Computed values

Al3Sc (Pm-3m), I trapped at a vacancy of Al, I next to 4 Sc and 8 Al, including the vacancy's formation, I taken from I2 gas, removed Al referred to the pure element
functional: PBEsol on rescaled r2SCAN geometries
remark: not checked against measurements
solution energy (without zero-point energy): 2.50 eV
solution energy (with zero-point energy from r2SCAN): 2.51 eV